DFT results

According to DFT-r2SCAN, Fe3Al2Ge (P63/mmc) has a total magnetic moment per atom of 0.00 Bohr magnetons per atom.
According to DFT-PBEsol, Sc6Al2N (Fm-3m) has a total magnetic moment per atom of 0.00 Bohr magnetons per atom.
According to DFT-r2SCAN, SrZnMoF7 (P21/c) (remark: the magnetic order is undecided) has a total magnetic moment per atom of 0.00 Bohr magnetons per atom.
At the r²SCAN+rVV10 level, distrontium cerate (Pbam) shows a total magnetic moment per atom of 0.00 Bohr magnetons per atom.
At the DFT-r2SCAN level, Sc2TeS2 (Fddd) shows a total magnetic moment per atom of 0.00 Bohr magnetons per atom.
According to optB86b-vdW, ZnSnSbP (Cc) has a total magnetic moment per atom of 0.00 Bohr magnetons per atom.
According to DFT-r2SCAN, Na3GaS3 (P21/c) has a total magnetic moment per atom of 0.00 Bohr magnetons per atom.
At the DFT-HSE06 level, Lu3Au3Sb4 (I-43d) shows a total magnetic moment per atom of 0.00 Bohr magnetons per atom.
At the r²SCAN+rVV10 level, α-zinc orthovanadate shows a total magnetic moment per atom of 0.00 Bohr magnetons per atom.
At the DFT-HSE06 level, La3AlO6 (R-3) shows a total magnetic moment per atom of 0.00 Bohr magnetons per atom.
At the r²SCAN+U level, CsCu3O2 (P-3m1) shows a total magnetic moment per atom of 0.00 Bohr magnetons per atom.
According to DFT-r2SCAN, K3AlO3 (C2/m) has a total magnetic moment per atom of 0.00 Bohr magnetons per atom.
At the DFT-r2SCAN level, Y(OH)S (P21/m) shows a total magnetic moment per atom of 0.00 Bohr magnetons per atom.
According to rev-vdW-DF2, Bi3AsTe3S3 (R3m) has a total magnetic moment per atom of 0.00 Bohr magnetons per atom.
At the DFT-r2SCAN level, LaTiNbO6 (P312) shows a total magnetic moment per atom of 0.00 Bohr magnetons per atom.
At the DFT-r2SCAN level, L12 Ag3In shows a total magnetic moment per atom of 0.00 Bohr magnetons per atom.
At the r²SCAN+D4 level, platinum sesquisulfide (R-3m) shows a total magnetic moment per atom of 0.00 Bohr magnetons per atom.
According to r²SCAN+rVV10, Nd(OH)2F (P21/m) (remark: 4f moments left out) has a total magnetic moment per atom of 0.00 Bohr magnetons per atom.
At the r²SCAN+rVV10 level, NaPd2In3 (P6/mmm) shows a total magnetic moment per atom of 0.00 Bohr magnetons per atom.
At the DFT-r2SCAN level, Mg2Cu3Be (P63/mmc) shows a total magnetic moment per atom of 0.00 Bohr magnetons per atom.
At the r²SCAN0 level, FeSi-type RuSi (P213) shows a total magnetic moment per atom of 0.00 Bohr magnetons per atom.
According to DFT-r2SCAN, Sc2NiGa8 (P4/mmm) has a total magnetic moment per atom of 0.00 Bohr magnetons per atom.
At the DFT-HSE06 level, tetragonal dysprosium niobate (remark: 4f moments left out) shows a total magnetic moment per atom of 0.00 Bohr magnetons per atom.
According to DFT-r2SCAN, TiVO3 (R3c) has a total magnetic moment per atom of 0.00 Bohr magnetons per atom.
According to r²SCANh, Ca2Sn3O8 (C2/m) has a total magnetic moment per atom of 0.00 Bohr magnetons per atom.
At the DFT-r2SCAN level, Y6Ga2N (Fm-3m) shows a total magnetic moment per atom of 0.00 Bohr magnetons per atom.
At the DFT-r2SCAN level, PrMgGa (P-62m) (remark: 4f moments left out) shows a total magnetic moment per atom of 0.00 Bohr magnetons per atom.
According to DFT-r2SCAN, DyRu2B (Pnma) (remark: 4f moments left out) has a total magnetic moment per atom of 0.00 Bohr magnetons per atom.
At the HSEsol level, tetraindium tritelluride (Pnnm) shows a total magnetic moment per atom of 0.00 Bohr magnetons per atom.
According to DFT-r2SCAN, Ag2Mg2F7 (Fd-3m) has a total magnetic moment per atom of 0.09 Bohr magnetons per atom.
According to DFT-r2SCAN, Ho4BS3 (Cmmm) (remark: 4f moments left out) has a total magnetic moment per atom of 0.00 Bohr magnetons per atom.
According to r²SCAN+rVV10, Tl2Re3S6 (C2/c) has a total magnetic moment per atom of 0.00 Bohr magnetons per atom.